DFT results

Y2TaNbSe8 [C2] by HSE06 → heat of formation -1.26 eV/atom
ordered PbGe₃.₅Si₀.₅ [Cm, #8] by LDA+SOC (remark: doubtful: it includes the strain energy of another functional's geometry) → heat of formation 0.17 eV/atom
AgPtZrMg [F4̄3m, #216] by r2SCAN+SOC → heat of formation -0.60 eV/atom
AgNa₂RbO₂ [Pnnm, #58] by MACE-MPA-0 (machine-learned potential) → heat of formation -1.09 eV/atom
SrCa5Se6 [C2/m] by PBEsol → heat of formation -2.05 eV/atom
MgCa₂B₂O₆ [C2/m, #12] by PBEsol+D3(BJ) (remark: doubtful: it includes the strain energy of another functional's geometry) → heat of formation -2.98 eV/atom
LaBa₂SbO₆ [R3̄, #148] by SevenNet-l3i5+D3(BJ) (machine-learned potential) → heat of formation -2.73 eV/atom
ordered Mg₀.₆Zn₀.₄Te [I4̄m2, #119] by SevenNet-l3i5 (machine-learned potential) → heat of formation -0.71 eV/atom
AgZn₃Pt₄La₂ [C222, #21] by PBEsol → heat of formation -0.70 eV/atom
Mg2ZnSi [Amm2] by r2SCAN → heat of formation -0.07 eV/atom
Al₂ZnNiIr₂Nb₃ [Amm2, #38] by r2SCAN → heat of formation -0.56 eV/atom
AuTi₃ [P4/mmm, #123] by HSE06 → heat of formation -0.23 eV/atom
GaAsSe4 [P-42c] by rVV10 → heat of formation -0.15 eV/atom
Na2InAlSe3S [P1] by r2SCAN → heat of formation -1.15 eV/atom
CoFe₅Te₆ [R3̄, #148] by PBEsol (remark: doubtful) → heat of formation -0.01 eV/atom
SnAl₂ZnAs₄ [I4̄2m, #121] by HSE06 → heat of formation -0.44 eV/atom
Pd₃Ge₂ [P3̄m1, #164] by PET-MAD-S 1.6 (machine-learned potential) → heat of formation -0.30 eV/atom
Sn₂VS₃Se₃ [R3, #146] by rVV10 → heat of formation -0.50 eV/atom
Rh₄TiMg₃ [P4/mmm, #123] by HSE06 (remark: doubtful: it includes the strain energy of another functional's geometry) → heat of formation -0.84 eV/atom
NbTa₂AsSb₂ [Amm2, #38] by LDA → heat of formation -0.25 eV/atom
Zr3Ir2PdAl3 [P-62m] by OFR2 → heat of formation -0.92 eV/atom
ordered Hf₀.₅Ti₁.₅MoPt [I4mm, #107] by MACE-MPA-0 (machine-learned potential) → heat of formation -0.62 eV/atom
AgSb3 [R-3m] by r2SCAN+D3(BJ)-ATM → heat of formation 0.11 eV/atom
InPt₅ [P6̄2m, #189] by PBEsol → heat of formation -0.19 eV/atom
SnTi₃ [P4/mmm, #123] by AM05 → heat of formation -0.32 eV/atom
Cs2MgI2Cl2 [I4/mmm] by PET-OMAD-S (machine-learned potential) → heat of formation -1.77 eV/atom
Au₃Pt [C2/m, #12] by RPA@r2SCAN → heat of formation 0.02 eV/atom
CsKMg2Sb2 [P4mm] by LDA → heat of formation -0.63 eV/atom
ZnCrNb₂ [P4/mmm, #123] by PBEsol → heat of formation 0.03 eV/atom
Pt₂TiSe₃Te₃ [P3m1, #156] by r2SCAN+D3(BJ) → heat of formation -0.55 eV/atom
Ga₅PdSc₃ [P6̄2m, #189] by HSE06 → heat of formation -0.84 eV/atom
Ru₃WN₄ [Pmm2, #25] by MS2 (remark: doubtful: it includes the strain energy of another functional's geometry) → heat of formation 0.33 eV/atom